First-principles data

With rVV10, we obtain for Zr2VS2Se4 (P3m1, #156) a magnetization M of 0.12 μB per atom.